Simulation summary

We ran r2SCAN on FeLa2LiO6 (space group R-3) (-2.4% biaxial strain in the (0001) plane) and found that its mh* (harmonic average over directions) is 1.198 mₑ, its maximum local spin moment is 2.514 μB, its strain-induced change in total energy is 10.89 meV per atom and its avg. in-plane stress (+ = tension) is -6.255 GPa.
When GaAlN2 (space group Pmc21) is calculated with HSE06@PBE, the computed lowest direct bandgap is 4.360 eV.
We ran SevenNet-0+D3(BJ) (machine-learned potential) on Pb2HfTiO6 (space group Pmm2) and found that its atomic volume is 14 A^3/atom.
We ran rigid-ion Morse (force field) on GeO4Sn (space group Cmmm) and found that its atomic volume is 11 A^3/atom.
We ran r2SCAN on AuAg (space group P-6m2) and found that its average DOS within approximately ±0.2 eV of the Fermi level is 0.278 states/eV per atom.
When CoPtNi2 (space group Pmmm) is calculated with SevenNet-l3i5 (machine-learned potential) (remark: without LO-TO splitting), the highest Γ-point phonon frequency is 250 cm^-1.
When cubic BH4K (space group F-43m) (+2% uniaxial strain along [110]) is calculated with PBE (remark: doubtful), the me* is 0.70 mₑ.
We ran PBEsol on Al2Bi3In2P (space group Pmm2) (+1.2% biaxial strain in the (010) plane) and found that its maximum distance from Bi to its first-shell neighbors is 2.889 Å and its (010) out-of-plane strain is -0.950 %.